{"formula": "the gas-phase dissociation ZnMe(OiPr)⁺ → Zn(OiPr) + CH3⁺", "xc": "ωB97M-V//ωB97X-D3(BJ)", "remark": "not checked against measurements", "dissociation energy D_0 [eV]": 4.18}
{"formula": "gas-phase dissociation SnMe3(NCO)⁺ → SnMe3⁺ + NCO", "xc": "ωB97M-V//ωB97X-D3(BJ)", "remark": "not checked against measurements", "dissociation energy D_0 [eV]": 1.30}
{"formula": "the gas-phase dissociation FSO3H⁺ → SO2F⁺ + OH", "case": "parent molecule: fluorosulfonic acid", "xc": "ωB97M-V//ωB97X-D3(BJ)", "remark": "not checked against measurements", "dissociation energy D_0 [eV]": 2.46}
{"formula": "gas-phase dissociation CH2NHMe⁺ → CH3NHCH⁺ + H", "case": "parent molecule: methylaminomethyl radical", "xc": "ωB97M-V//ωB97X-D3(BJ)", "remark": "not checked against measurements", "dissociation energy D_0 [eV]": 5.02}
{"formula": "dissociation of gaseous SF₄Cl⁺ into SF₄ and Cl⁺", "xc": "ωB97M-V//ωB97X-D3(BJ)", "remark": "not checked against measurements", "dissociation energy D_0 [eV]": 3.87}
{"formula": "the gas-phase dissociation GaMe2(NEt2)⁻ → GaMe(NEt2)⁻ + CH3", "xc": "ωB97M-V//ωB97X-D3(BJ)", "remark": "not checked against measurements; the ion is at best metastable", "dissociation energy D_0 [eV]": 1.74}
{"formula": "the gas-phase dissociation SiFCl2Br⁺ → SiCl2Br + F⁺", "xc": "ωB97M-V//ωB97X-D3(BJ)", "remark": "not checked against measurements", "dissociation energy D_0 [eV]": 12.99}
{"formula": "the gas-phase dissociation In(SiCl3)Cl2⁺ → In(SiCl3)Cl + Cl⁺", "xc": "ωB97M-V//ωB97X-D3(BJ)", "remark": "not checked against measurements", "dissociation energy D_0 [eV]": 7.21}
{"formula": "gas-phase dissociation IrCp⁻ → Ir⁻ + Cp", "xc": "ωB97M-V//ωB97X-D3(BJ)", "remark": "not checked against measurements", "dissociation energy D_0 [eV]": 2.59}
{"formula": "the gas-phase dissociation IrBr(CO)⁻ → IrBr⁻ + CO", "xc": "ωB97M-V//ωB97X-D3(BJ)", "remark": "not checked against measurements; a ground state's spin is unsure", "dissociation energy D_0 [eV]": 3.69}
{"formula": "gas-phase reaction TiF₂(OH)⁻ → TiF(OH)⁻ + F", "xc": "ωB97M-V//ωB97X-D3(BJ)", "remark": "not checked against measurements", "dissociation energy D_0 [eV]": 6.26}
{"formula": "the gas-phase dissociation SiH2=NH⁻ → SiHNH⁻ + H", "case": "parent molecule: silanimine", "xc": "ωB97M-V//ωB97X-D3(BJ)", "remark": "not checked against measurements", "dissociation energy D_0 [eV]": 2.07}